Compound	Space group	Theory	Result
Mg₅In₂	Ibam	r²SCAN	intrinsic London penetration depth from r²SCAN, with any correction for spin-orbit coupling 44 nm; r2SCAN superconducting coherence length in the clean limit, including any spin-orbit correction 6072 nm; electron–phonon coupling constant times mean square phonon energy (r2SCAN, including any spin–orbit correction) 112 meV²; Allen-Dynes logarithmic average frequency ωln (r2SCAN, any SOC correction included) 12.3 meV
BaMg₅As₄	P3̄m1	HSE06	computed minimum direct band gap 1.78 eV
BiPdSe	F4̄3m	r2SCAN, with independent particles	film k at 193 nm 1.98; thin-film refractive index (n) at λ = 193 nm 1.38; thickness giving an optical density (OD) of 3 at a wavelength of 193 nm 55 nm
β-sodium gallate	-	an optimally tuned hybrid (PBE-based)	tuned percentage of short-range HF exchange 30.3 %; spread Ω of the Wannier function used in the optimal tuning 0.98 Å²